Computed values

r2SCAN+rVV10 gives Pm-3m CsCl(100) on Pnma CsPbBr3(010) a work of separation of 0.402 J/m², a shortest distance across of 2.81 Å and an interface dipole of -0.606 eV.
r2SCAN+rVV10 predicts that Fm-3m ZrN(100) on Pm-3m CoGa(110) has a work of separation of 2.40 J/m², a shortest distance across of 1.98 Å and a contact potential of -2.87 eV.
r2SCAN+rVV10 with HSE06 band edges gives HfSiO4(101)/GaAs(110) a valence offset (film less substrate) of -2.61 eV and a conduction offset (film less substrate) of 3.37 eV.
r2SCAN+rVV10 gives Fm-3m MgO(100) on Fm-3m NaH(100) a work of separation of 0.300 J/m², a shortest distance across of 2.31 Å and an interface dipole of 0.425 eV.
r2SCAN with HSE06 band edges gives C49-TiSi2 in contact with Si(111) an electron barrier of 0.467 eV and a hole barrier of 0.652 eV.
r2SCAN gives rhombohedral BaTiO3 (R3m) a magnetic moment of 0.0 μB per atom.
r2SCAN with HSE06 band edges gives the a-Al2O3/Ca3Ir interface (remark: a learned potential made the glass; doubtful) a hole barrier of 4.97 eV.
HSE06 + spin-orbit coupling predicts that the Al0.125Ga0.875As0.625Sb0.375–In0.8125Al0.1875As heterointerface on a (001) InP substrate has an electron barrier from the first layer into the second of -0.381 eV, a hole barrier from the first layer into the second of 0.323 eV, a calculated first layer's gap of 0.809 eV and a calculated second layer's gap of 0.751 eV.
r2SCAN+rVV10 predicts that WSe2(0001) on a MoSe2(0001) substrate has a work of separation of 0.391 J/m², a shortest distance across of 3.75 Å and an interface dipole of -0.0953 eV.
r2SCAN with HSE06 band edges predicts that Sb in contact with AlP(001) (remark: this method failed a lab check: a barrier's change between two contacts on one III–V crystal; this method failed a lab check: a barrier's change between two nitrides or other such compounds on Si or Ge) has an electron barrier of 0.644 eV and a hole barrier of 1.61 eV.
r2SCAN predicts that Ba3Pt on amorphous Al2O3 (remark: a learned potential made the glass; this method failed a lab check: effective work function on HfO₂) has an effective work function of 3.25 eV.
r2SCAN+rVV10 gives Ru5Si3(010) on a SrO(100) substrate a shortest distance across of 1.69 Å and an interface dipole of 2.52 eV.
r2SCAN+rVV10 predicts that RuAl(110) on a Rb2Se3(110) substrate (remark: this method failed a lab check: work of separation) has a work of separation of 1.41 J/m².
r2SCAN+rVV10 with HSE06 band edges gives AlN(10-10)/cubic BN(111)A, coincidence cell 4 a valence offset (film less substrate) of 0.285 eV and a conduction offset (film less substrate) of 0.138 eV.
r2SCAN predicts that a (10-11)-oriented Ta2CoB3 surface (P6/mmm) (spin-restricted) has a surface energy of 3.1 J/m².
r2SCAN+rVV10 predicts that Ti5Si3(0001) on a hexagonal BN(0001) substrate (remark: this method failed a lab check: work of separation) has a work of separation of 0.658 J/m².
r2SCAN, without spin-orbit coupling, at 300 K predicts that In4GaN5 (P21) has a density-of-states mass of the electrons of 0.04 mₑ and a density-of-states mass of the holes of 2.49 mₑ.
r2SCAN+rVV10 gives NaF(100) on a CdTe(110) substrate, coincidence cell 2 a work of separation of 0.157 J/m², a shortest distance across of 2.37 Å and an interface dipole of -1.39 eV.
r2SCAN gives DyIr3Si2 (Imma) (remark: 4f levels left out) a calculated band gap of 0.0 eV.
r2SCAN predicts that Sc6Ga2C (Fm-3m) has a formation energy of -0.6 eV per atom.
r2SCAN+rVV10 predicts that BaGeF6(11-20) on a SrSiO3(10-1) substrate has a work of separation of 0.568 J/m², a shortest distance across of 2.51 Å and an interface dipole of 0.00515 eV.
r2SCAN+rVV10 gives Pt(111) on NaTaO3(010) (orthorhombic perovskite structure) a spacing of 2.26 Å.
r2SCAN+rVV10 predicts that TiO2(100) [P42/mnm] on a ScVO4(110) substrate, coincidence cell 2 has a work of separation of 1.64 J/m², a shortest distance across of 2.03 Å and an interface dipole of 0.163 eV.
r2SCAN+rVV10 with HSE06 band edges predicts that ZnCl2(010)/CdCl2(0001) has a valence offset (film less substrate) of 0.353 eV and a conduction offset (film less substrate) of 1.06 eV.
r2SCAN predicts that Er in contact with BeTe(110) has an interface energy of -2.36 J/m².
r2SCAN+rVV10 predicts that trigonal La2O3(0001) on a CeO2(111) substrate has a work of separation of 1.92 J/m², a shortest distance across of 2.40 Å and an interface dipole of -0.833 eV.
a dielectric-dependent hybrid + spin-orbit coupling predicts that AgSbO3/NaSbO3 on SrTiO3(001) has a hole barrier from the first layer into the second of 1.40 eV, a calculated first layer's gap of 0.999 eV and a calculated second layer's gap of 3.31 eV.
r2SCAN+rVV10 gives GdTaO4(001) on a Cu2ZnSnS4(100) substrate a shortest distance across of 1.94 Å.
r2SCAN+rVV10 gives SrF2(110) on a cubic GaN(110) substrate a work of separation of 0.715 J/m², a shortest distance across of 1.92 Å and an interface dipole of -1.86 eV.
r2SCAN+rVV10 with HSE06 band edges gives hexagonal MoS2(0001)/MnO2(110) a valence offset (film less substrate) of 1.11 eV and a conduction offset (film less substrate) of 0.779 eV.
r2SCAN+rVV10 gives ZrN(100) on a Zr(10-10) substrate, coincidence cell 3 a work of separation of 2.81 J/m², a shortest distance across of 2.37 Å and a contact potential of -1.68 eV.
r2SCAN+rVV10 predicts that Fm-3m TiN(100) on R-3m RbErO2(0001) has a shortest distance across of 3.54 Å and an interface dipole of 1.42 eV.